First-principles data

[HSE] In on Hf's site near the interface of amorphous HfO2 on amorphous InGaZn4O7, 2.6 Å into the amorphous HfO2 from interface 1, at a site bonded to 7 O (remark: one site in one model; a metastable level; involves a charge at which the stack's own anions bond to each other; this method missed its lab check): thermodynamic transition level ε(+1/0) relative to the valence band maximum of amorphous InGaZn4O7 = 1.70 eV, E_CBM(a-InGaZn4O7) − ε(+1/0) = 0.78 eV, thermodynamic transition level ε(+1/0) relative to the valence band maximum of amorphous HfO2 = 1.47 eV, E_CBM(a-HfO2) − ε(+1/0) = 4.08 eV
[ωB97X-D3(BJ)] first-order saddle point on the gas-phase ligand-exchange pathway from VOCl3 + SiH(CH3)3 to VH(O)Cl2 + SiCl(CH3)3, reaction path with spin multiplicity 1: distance between the Si and Cl atoms of the bond being made = 2.46 Å, MBO of the forming Si–Cl bond = 0.49
[r²SCAN molecular dynamics] WSe2, recoiling Se atom, 2H polytype, bonded to 3 W, 150-atom cell at 0 K, at r2SCAN+rVV10's lattice, kicked along [0.8 -1 0.2 -0.14], 60° from pointing at a bonded neighbour, on a line that passes 1.5 Å from the Se atom 3.0 Å ahead (remark: not checked against measurements; may be off, as a trajectory didn't conserve energy well; from the kinematics of one head-on collision with a free atom): minimum xenon ion kinetic energy to reach the recoil threshold for any stable defect = 16.0 eV, electron beam energy threshold for any lasting displacement damage = 391 keV
[DD-RSH-CAM] magnesium zinc selenide MgZn7Se8 [#216], Ta_Mg, ordered alloy: highest stable charge q = 3 e, lower end of the stable charge-state range = 0.00 e
[B3LYP-D4/C-PCM] aqueous [BF3-OSiH3]⁻, reactant, before attack at the bond written as a dash: B(central)–O(leaving) bond length = 1.440 Å
[r²SCAN+rVV10 on rescaled rev-vdW-DF2 geometries] subsurface interstitial O under the Si/Ti-terminated Ti5Si3(0001) surface, the most weakly bound atom of an adsorbed layer of 10.4 O atoms/nm² (5 per cell), with the others left on the surface, most stable site up to 2.15 Å deep (remark: the same calculation in rev-vdW-DF2 missed its lab check on pure metals; the slab may have a lower magnetic state; reference state: metastable, as a structure with one of the layer's atoms under the surface lies lower): energy referenced to oxygen adsorbed on the surface = -1.85 eV
[r²SCAN on r²SCAN+rVV10 geometries] a free-standing (010) film of 2 cation layers cut from polar orthorhombic (Pca21) ZrO2, polar axis c, with 2 H2O taken up on each face per 27 Å² cell (remark: not checked against measurements): E_form from bulk monoclinic P21/c and free molecular H2O at 0 K = -78.1 meV per cation
[RPBE on rescaled rev-vdW-DF2 geometries] near-surface N migration away from the bulk at stepped Ru(10-15), nitrogen at 1.0 atoms per nm², moving from its lowest energy minimum at depths of 2.15 to 4.3 Å to its lowest at depths up to 2.15 Å (remark: the same calculation in rev-vdW-DF2 missed its lab check): overall ΔE‡ (no ZPE correction) = 0.99 eV
[r²SCAN] zinc telluride, Va_Te-N_Te associate, charge +1, Cs symmetry, local vibrational mode: the 6th highest of 6 found about its light atoms, mostly of atoms other than the defect's N, in a phonon gap (remark: its lab check passed, but had no case like this; the structure may be metastable in r2SCAN; further local modes may be missing): Δω_harm (¹⁴N → ¹⁵N at the defect N) = -0.1 cm^-1
[GGA-PBEsol] hydroxylated α-Al2O3(0001) with a bridging OH density of 15.3 nm⁻², band of the bend of OH bonded to two Al (mixed with the bend of OH bonded to two Al and Mo; the 4th highest in wavenumber of 7 such; one mode per cell) at the reacting site before the step O-H* + (O)2MoF4* → (O)3MoF3* + HF (earlier: MoF6 binds at O-H and loses F as HF, then the grafted group loses F as HF to another O-H), cell covering 1.4 square nanometres (remark: such values missed their lab check in r2SCAN+rVV10): harm. freq. = 848 cm^-1
[ωB97M-V//ωB97X-D3(BJ)] SiF2(OH)2···H2O precursor complex on the gas-phase protolysis pathway to SiF(OH)3 + HF, singlet spin state (remark: not checked against measurements): relative enthalpy ΔH at 298 K (isolated reactants taken as zero) = -30.3 kJ mol⁻¹
[RPBE//r²SCAN+rVV10] hydroxylated α-cristobalite SiO2(101) with 4.9 single silanols per nm², reaction O-GeCl3* + Sb(SiMe3)3 → O-GeCl2(Sb(SiMe3)2)* + SiMe3Cl (ligand swap with a co-reactant; following O-H* + GeCl4 → O-GeCl3* + HCl; the grafted Ge is bonded to one O of the surface), cell cross-section 1.63 nm² parallel to the surface (remark: not checked against measurements; that state lies past the path's highest saddle): binding energy before reaction (negative if bound) = 0.64 eV
[DD-PBE0 on HSE06 geometries] 3C-SiC [F-43m], C on Si's site next to N on C's site, 3C polytype, charge 0, spin 1/2, about C3v symmetry, nucleus: Si with 4 C at 1.87 to 1.94 Å, 3.05 Å from the atom with the most spin, mean of 6 alike (remark: the isotropic part lacks core polarization): ²⁹Si isotropic hf coupling (Axx + Ayy + Azz)/3 = -10.8 MHz, ²⁹Si anisotropic HFCC A_aniso (A∥ = A_iso + 2A_aniso) = -1.95 MHz
[PBE0-D3(BJ)/SMD//B3LYP-D4] aqueous HF + H3PO4 etch step that breaks the Si-O bond of the SiO2 model cluster Si(OSiH3)(OH)2-OH, 1 M pre-complexed etchant, +3 explicit H2O, associative route (remark: this method missed its lab check): ΔG‡ at 25 °C (maximum rise in G from the reactants or any prior minimum) = 54.5 kJ mol⁻¹, per-bond log10 TST rate (rate in s⁻¹) for 1 M preassociated etchant at T = 25 °C = 3.2
[PBEsol on r²SCAN geometries] dimolybdenum carbide [#60], Zr_Mo, element-rich limits at μi = μi(pure element) or where a vacancy formation energy reaches zero, other compounds neglected (remark: not checked against measurements): Zr impurity formation energy in the Mo-rich limit, referenced to bulk Zr = -0.78 eV, Zr impurity formation energy in the C-rich limit, referenced to bulk Zr = -1.09 eV
[PBEsol on HSE06 geometries] diamond (carbon), Pt_C, charge +1, spin 1/2, about C3v symmetry, nucleus: Pt with 7 C at 1.86 to 2.52 Å, part of the defect, 1.86 Å from the atom with the most spin (remark: transition-metal guests' couplings missed their lab check; much of the isotropic part may be the PAW potential's error; the orbital term is left out, and may be large): average of the three principal values of the ¹⁹⁵Pt hyperfine tensor = 170 MHz
[harmonic transition-state theory on r²SCAN+rVV10//rev-vdW-DF2] the reaction Rh(C2H4)2(acac)* → Rh(C2H4)2* + acac* on Rh(211) precovered with 11.2 H per nm², 1.78 nm² cell, acac: acetylacetonate (remark: the same calculation in rev-vdW-DF2 missed its lab check on clean surfaces' barriers; the slab's lower magnetic state isn't used; may be too fast, as any rise to the separated fragments isn't counted): log10 of the rate constant of the forward reaction in s⁻¹ at 200 °C = 8.3, log10 of the rate constant of the forward reaction in s⁻¹ at 300 °C = 9.4, log10 of the rate constant of the forward reaction in s⁻¹ at 400 °C = 10.1, log10 of the reactive sticking coefficient at 300 °C, neglecting site blocking by the layer = 0.0
[r²SCAN+rVV10 on rev-vdW-DF2 geometries] bare Ta(110), ordered monolayer of the alcohol C8H18O (R-OH → RO* + ½ H2, R = octyl) (remark: this kind of calculation missed its lab check): optimal packing density among 3.72, 4.35 and 5.21 (lowest energy per molecule) = 3.72 molecules/nm²
[r²SCAN with HSE06 band edges] rhombohedral lanthanum aluminate, Gd_Al, at the chemical-potential limit giving the lowest formation energy, Δμ(Gd) = -0.93 eV, Δμ(Al) = -0.43 eV (elemental references) (remark: not converged with the cell's size; the guest's 4f shell is frozen; not checked against measurements): formation energy in the 0 charge state with the Fermi level at the valence band maximum = 3.48 eV, defect formation energy at mid-gap = 3.48 eV
[PBEsol ΔSCF on r²SCAN geometries] aluminum nitride, Va_N-S_N associate, charge -2, atom: S with 4 Al at 2.20 to 2.34 Å, part of the defect (remark: such values missed their lab check, which had only other elements): S 2p binding energy minus that of sulfur substituting for nitrogen in charge state +1 = -1.71 eV
[LC-ωPBE-D3(BJ)/SMD//B3LYP-D4] the aqueous cleavage of the Si-N bond of SiF3-NHSi(CH3)3 (a cluster model of SiCN) by HF with H3O⁺, 3 further explicit waters, etchant at 1 mol/L, its parts already together, associative path (remark: this method missed its lab check; no saddle was found, so a constrained structure stands in for it): Gibbs energy of activation for TS1 measured from the separated reactants (Si-F formation and H transfer, 25 °C) = 44.6 kJ mol⁻¹
[harmonic transition-state theory on rev-vdW-DF2] the reaction SiH4* → SiH3* + H* on Si-terminated Mo3Si(110) precovered with 17.7 F per nm², 1.35 nm² cell (remark: this method missed its lab check on clean surfaces' barriers; the barrier may be too high, as the path starts above the reactants' lowest state; the surface itself rearranges; the layer rearranges into a higher form than its reference, and a lower one may exist): log10 of the reactive sticking coefficient at 300 °C, neglecting site blocking by the layer = -22.1
[HISS] bixbyite yttrium oxide, Ge_Y, Y site with O coordination number 6 and average bond distance 2.28 Å, supercell moment 1 μB for charge 0, 0 μB for charge -1 (remark: one charge is never the lowest (negative U); one vibration describes it poorly; such barriers missed their lab check, and real ones can be far lower): classical electron capture barrier at charge 0 from the configuration coordinate diagram = 0.33 eV, Marcus barrier for electron capture in charge state 0 = 0.15 eV
[r²SCAN] non-crystalline In–Ga–Zn oxide with [In]:[Ga]:[Zn] = 5:1:3, O atom (bonded to 2 In, 1 Ga and 1 Zn; 2.54 Å from the defect) at an O vacancy (charge +2; the missing O was bonded to 2 In and 2 Zn; nearest metals In at 2.3 Å, In at 2.5 Å, Zn at 2.5 Å, Zn at 2.7 Å and Zn at 2.8 Å) (remark: such values missed their lab check; a learned potential made the glass; includes a lasting rearrangement of the glass): C_Q(¹⁷O) = 1.15 MHz, asymmetry ηQ of the quadrupole coupling tensor = 0.67
[HSE06 on r²SCAN+rVV10 geometries] polar o-ZrO2 co-doped with cation-site Al (3.12%) and anion-site Cl (1.56%), no applied stress, Zr31AlO63Cl quasirandom supercell (one configuration), homogeneous reversal via polar-spacer layer interchange (remark: not checked against measurements): polarisation switching barrier = 35.8 meV per formula unit
[RPBE-D3//r²SCAN+rVV10] CH4 on clean tetragonal SrTiO3(001) with an outermost TiO2 layer, undissociated, 0.83 molecules/nm² (remark: the real surface's reconstruction is left out): adsorption energy E_ads (negative = exothermic) = -0.20 eV
[r²SCAN+rVV10] MoCl5 adsorbed on fluorinated bixbyite In2O3(111), with 3.4 bridging F per nm², coverage 0.56 per nm², reacted: split into MoOCl4 (with O from the surface, on F and In) and Cl (on In), 1 Mo-Cl bond opened (remark: not checked against measurements; other products may be lower): reaction energy for chemisorption from the gas, with reaction at the surface (negative = exothermic) = -3.75 eV
[transition-state theory with Eckart tunneling on ωB97M-V//ωB97X-D3(BJ)] gas-phase protolysis of the Ru–Cp bond in Ru(C2H5)Cp(CO)2 by CH3SH, giving Ru(C2H5)(CH3S)(CO)2 + CpH (remark: this method missed its lab check on rates; part of the path wasn't followed, so the barrier may be higher): common logarithm of the limiting high-pressure reaction probability per collision at 100 °C = -23.4, common logarithm of the limiting high-pressure reaction probability per collision at 200 °C = -19.7, common logarithm of the limiting high-pressure reaction probability per collision at 300 °C = -17.3, common logarithm of the limiting high-pressure reaction probability per collision at 400 °C = -15.5
[r²SCAN] α-SnO [P4/nmm], F on O's site next to interstitial H, charge +2, atom: O with 1 H at 0.99 Å, 3 Sn at 2.26 to 2.39 Å and 1 F at 2.51 Å, 1.0 Å from the defect: ground-state Bader charge of O = -1.31 e, change in O Bader charge relative to the perfect crystal = 0.01 e
[r²SCAN] molybdenum phosphide [#187], (0001) face, WC-type structure, 15.9 Å slab, cut between atomic planes 1.59 Å apart, with P outermost on one side and Mo on the other, reconstructed in a cell of 6.47 × 6.47 Å at 60°, on the side cut with Mo outermost, for the outermost P atom: q_Bader = -0.73 e, d_min(P-Mo) = 2.386 Å
[r²SCAN ΔSCF] non-crystalline In–Ga–Zn oxide with [In]:[Ga]:[Zn] = 5:1:6, In atom (neighbours O at 2.04, 2.14, 2.15 and 2.23 Å; H at 1.81 Å; nearest metal Zn at 3.10 Å; 1.81 Å from the defect) at an O vacancy holding one H (charge -1; as H on metal; the missing O was bonded to 3 In and 1 Ga; nearest metals In at 2.2 Å, In at 2.6 Å, Ga at 2.7 Å, In at 2.8 Å and In at 3.3 Å) (remark: not checked against measurements; a learned potential made the glass; it may ionize in a larger cell; metals trap two of the electrons, and in HSE06 such forms are almost never as stable as charge +1; without the cell's charged background, about 0.2 eV higher per unit of positive charge): XPS chemical shift ΔEb of the In 3d level relative to its mean in the defect-free film = -0.23 eV
[optB88-vdW//rev-vdW-DF2] elementary step HfH(NH2)Cl2* → Hf(NH2)Cl2* + H* at the Hf/N-terminated (100) surface of HfN (remark: this method puts whole depositions too far uphill): reaction energy with each species adsorbed separately = 1.08 eV